[DFT (PBEsol)] Br3 I1 Zn2 [P-4m2]: density of states within about 0.2 eV of the Fermi level = 0.180 states/eV per atom
[PET-MAD-S 1.6 (machine-learned potential)] Si3 Sn1 [P3m1]: volume = 23.6 Å³ per atom
[DFT (PBEsol)] In1 N2 Sc1 [Pmma] (remark: without LO-TO splitting): highest zone-center phonon = 589 cm⁻¹
[DFT (PBEsol)] Mo3 N4 W1 [P-3m1]: lowest optical phonon at the zone centre (negative if imaginary) = 94.25 cm⁻¹, resistivity from phonons at 300 K (in the basal plane) = 11.23 μΩ cm, resistivity from phonons at 300 K (along c) = 47.22 μΩ cm, electron-phonon coupling constant λ = 0.641, electrons' mean free path at 300 K = 5.473 nm